At the RPBE//r²SCAN+rVV10 level, the reaction Hf* + 4 F* + 2 HCl(g) → Hf vacancy + HfF2Cl2(g) + 2 HF(g) at a top Hf atom (originally bonded to 6 F) on (100) facet of HfF₄ (1.52 nm² cell) (remark: r2SCAN+rVV10 missed its lab check on which materials etch) shows a total reaction energy per atom removed of 1.24 eV.